Ca5Sb3 in P63/mcm by DFT (PBE) → volumetric mass density 3.77 g cm⁻³, decomposition energy (negative if stable) -39 meV/atom, cohesive energy E_c 3.20 eV atom⁻¹, total DOS at the Fermi energy 0.17 per eV per atom
BaAgGe (10-12) surface in P63/mmc by r2SCAN meta-GGA → surface energy γ 0.61 J/m²
PaOs3B (111) surface in Pm-3m by r2SCAN meta-GGA → surface energy γ 2.54 J/m²
Ca2Cd2ZnO5 in R-3m by HSE06 hybrid DFT → calculated min. direct gap 2.77 eV
aluminum-doped 4H-SiC with a doping concentration of 10^18.8 cm⁻³, grown at 1725 °C, an anion share of 0.9 and a hydrogen pressure of 10^−1 bar by VASP (PBEsol) (remark: hydrogen from H2 or its compound with the anion, whichever gives it the lower chemical potential) → log₁₀ of the valence-band hole concentration in cm⁻³ 18.08, log₁₀(compensating charge density/cm⁻³) 13.56, chemical-potential supersaturation -0.989 eV
Cu with 0.13% In, 70 nm grains and Σ5(310) boundaries by PBE segregation energy in McLean's isotherm → solute concentration in the bulk of the grains 0.000 at%
Cd knock-out event in InAs at −2.5% lattice strain by PBEsol with the dimer method → activation energy E_a for return to the lattice site 0.461 eV
RbMgInF6 in F-43m by HSE06 hybrid DFT → calculated electronic band gap 7.62 eV
Cs2Zn3O4 in C2/c by r2SCAN+rVV10 → calculated electronic band gap 2.34 eV
Ba3ZrTi2O9 in Cm by HSE06 hybrid DFT → calculated min. direct gap 3.89 eV
HoRhSi3 in I4mm by r2SCAN meta-GGA → cell volume per atom 16.7 Å³ per atom
GaAs, doped with 10^18.95 cm⁻³ Be, grown at 875 °C with anion share 0.5 by VASP (PBEsol) → log₁₀ of the valence-band hole concentration in cm⁻³ 18.95, log₁₀(compensating charge density/cm⁻³) 14.27, chemical-potential supersaturation -0.900 eV
Sr2Pd6Sb in C2/m, (201) surface by r2SCAN meta-GGA → E_vac − E_F 3.86 eV
Cs2Pt4AuP2 (010) surface in Cmmm, another cut by r2SCAN+rVV10 → surface energy γ 0.92 J/m²
AmFeC2 (111) surface in Amm2 by RPBE → N adsorption energy (RPBE) -0.24 eV
Ga2CrO6 in P-31m by r2SCAN+rVV10 → formation enthalpy -1.73 eV atom⁻¹
HfNbC2 in P4/mmm by r2SCAN meta-GGA → cell volume per atom 11.8 Å³ per atom
ZnSe with 50% ZnTe, doped with 10^16 cm⁻³ Li, grown at 800 °C with anion share 0.5 by our DFT code (r2SCAN) → log₁₀ of the valence-band hole concentration in cm⁻³ 17.07, log₁₀(compensating charge density/cm⁻³) 12.15, log10 of the solid solubility limit in atoms/cm³ 20.06, chemical-potential supersaturation -1.15 eV
LaSnI in R-3m by r2SCAN+rVV10 → volumetric mass density 5.72 g cm⁻³, cohesive energy E_c 4.20 eV atom⁻¹, total DOS at the Fermi energy 0.356 per eV per atom
TbCo2Ge2 in I4/mmm by DFT-LDA (remark: 4f moments left out) → total magnetic moment per atom 0.00 Bohr magnetons per atom
TlPb2O2Cl3 (100) surface in C2/m by optB86b-vdW → surface energy γ 0.41 J/m²
NaPt3P (201) surface in P4/nmm by r2SCAN meta-GGA → surface energy γ 1.06 J/m²
HfSnO4 in P21212 by r2SCAN meta-GGA → formation enthalpy -2.80 eV atom⁻¹
CaTiBr6 in P312 by rev-vdW-DF2 → cell volume per atom 31.1 Å³ per atom